DFT results

formula & symmetry & system & method & remark & result \\
\hline
ZrSi2-type hafnium digermanide & - & -1.5% (010) biaxial strain & r2SCAN & - & maximum first-shell Ge–neighbour separation r$_{max}$ 2.858 Å; ε$_{zz}$ (z normal to the (010) plane) 1.337 % \\
Li$_{2}$SnGeSe$_{3}$S & Cm, No. 8 & -1.6% (100) biaxial strain & r2SCAN & - & maximum first-shell Ge–neighbour separation r$_{max}$ 2.376 Å; ε$_{zz}$ (z normal to the (100) plane) 1.596 % \\
MnP-type platinum monogermanide & Pnma, No. 62 & +0.75% (100) biaxial strain & r2SCAN & - & maximum first-shell Ge–neighbour separation r$_{max}$ 2.687 Å; ε$_{zz}$ (z normal to the (100) plane) -0.805 % \\
WMoSiGe3 & Cm & +1% uniaxial strain along [100] & r2SCAN & - & maximum first-shell Ge–neighbour separation r$_{max}$ 2.769 Å; ⟨ε$_{⊥}$⟩ -0.170 % \\
Sn$_{3}$Ge$_{5}$ & Cm, No. 8 & +2% (001) biaxial strain & r2SCAN & - & maximum first-shell Ge–neighbour separation r$_{max}$ 2.743 Å; ε$_{zz}$ (z normal to the (001) plane) -1.278 % \\
Ge$_{4}$Sn$_{2}$S$_{4}$TeSe & Cm, No. 8 & -1.5% (001) biaxial strain & PBEsol & - & maximum first-shell Ge–neighbour separation r$_{max}$ 2.927 Å; ε$_{zz}$ (z normal to the (001) plane) 0.578 % \\
GeSi$_{3}$C$_{3}$Sn & Cm, No. 8 & -0.5% (010) biaxial strain & r2SCAN & - & maximum first-shell Ge–neighbour separation r$_{max}$ 2.429 Å; ε$_{zz}$ (z normal to the (010) plane) 0.217 % \\
Ti$_{4}$Ta$_{4}$SiGe$_{3}$ & Amm2, No. 38 & -2.4% (100) biaxial strain & PBEsol & - & maximum first-shell Ge–neighbour separation r$_{max}$ 2.728 Å; ε$_{zz}$ (z normal to the (100) plane) 1.146 % \\
Sn$_{2}$Ge$_{2}$S$_{3}$Se & Cm, No. 8 & - & PBEsol & doubtful & maximum first-shell Ge–neighbour separation r$_{max}$ 3.137 Å \\
Ge$_{3}$Si$_{7}$ & Imm2, No. 44 & - & HSE06 & - & maximum first-shell Ge–neighbour separation r$_{max}$ 2.433 Å \\
Si$_{2}$Ge$_{3}$C & Imm2, No. 44 & -0.5% (001) biaxial strain & r2SCAN & - & maximum first-shell Ge–neighbour separation r$_{max}$ 2.393 Å; ε$_{zz}$ (z normal to the (001) plane) 0.355 % \\
GeSi$_{5}$ & Imm2, No. 44 & under an applied pressure of 4 GPa & r2SCAN & - & maximum first-shell Ge–neighbour separation r$_{max}$ 2.370 Å; ΔV/V$_{0}$ -3.861 % \\
SiGe & Pmma, No. 51 & under an applied pressure of 2 GPa & r2SCAN & - & maximum first-shell Ge–neighbour separation r$_{max}$ 2.420 Å; ΔV/V$_{0}$ -2.217 % \\
Ge3Se4O2 & P1 & - & r2SCAN & - & maximum first-shell Ge–neighbour separation r$_{max}$ 1.787 Å \\
SrGeNb$_{2}$O$_{8}$ & C2/m, No. 12 & -2% (001) biaxial strain & HSE06 & - & maximum first-shell Ge–neighbour separation r$_{max}$ 1.897 Å; ε$_{zz}$ (z normal to the (001) plane) 1.471 % \\
Cs$_{4}$SiGeS$_{6}$ & Cm, No. 8 & under an applied pressure of 2 GPa & HSE06 & - & maximum first-shell Ge–neighbour separation r$_{max}$ 2.282 Å; ΔV/V$_{0}$ -10.31 % \\
Mg$_{2}$SnGeN$_{4}$ & Pmn2$_{1}$, No. 31 & -0.5% strain applied along the [100] axis & r2SCAN & - & maximum first-shell Ge–neighbour separation r$_{max}$ 1.879 Å; ⟨ε$_{⊥}$⟩ 0.121 % \\
Sn$_{2}$Si$_{2}$CGe$_{3}$ & Amm2, No. 38 & -3% strain applied along the [001] axis & r2SCAN & - & maximum first-shell Ge–neighbour separation r$_{max}$ 2.580 Å; ⟨ε$_{⊥}$⟩ 0.950 % \\
SnGe$_{3}$Si$_{6}$ & Imm2, No. 44 & - & r2SCAN & - & maximum first-shell Ge–neighbour separation r$_{max}$ 2.579 Å \\
SnGeSi$_{6}$ & Pmm2, No. 25 & under an applied pressure of 4 GPa & HSE06 & - & maximum first-shell Ge–neighbour separation r$_{max}$ 2.381 Å; ΔV/V$_{0}$ -4.180 % \\
TiNiGe & Pnma, No. 62 & +1% strain applied along the [010] axis & r2SCAN & - & maximum first-shell Ge–neighbour separation r$_{max}$ 2.687 Å; ⟨ε$_{⊥}$⟩ -0.328 % \\
Sn$_{3}$SiGe$_{4}$ & Cm, No. 8 & -3% strain applied along the [001] axis & r2SCAN & - & maximum first-shell Ge–neighbour separation r$_{max}$ 2.656 Å; ⟨ε$_{⊥}$⟩ 0.781 % \\
Na$_{2}$PbGeSe$_{4}$ & Cm, No. 8 & +1.5% (010) biaxial strain & HSE06 & - & maximum first-shell Ge–neighbour separation r$_{max}$ 2.408 Å \\
monoclinic copper germanium sulphide & - & -1.5% (001) biaxial strain & r2SCAN & - & maximum first-shell Ge–neighbour separation r$_{max}$ 2.357 Å; ε$_{zz}$ (z normal to the (001) plane) 1.047 % \\